Simulation summary

Calculations on orthorhombic TiOHCl (space group Pmm2, no. 25) ((001) in-plane biaxial strain of +0.8%) with PBEsol yield a lattice parameter a of 2.988 Å, a b-axis lattice constant of 3.011 Å, a unit-cell parameter c of 5.403 Å, a crystal density of 3.427 g/cc, an average nearest-neighbor distance ⟨dNN⟩ of 1.645 Å and a shortest H nearest-neighbour distance of 0.995 Å.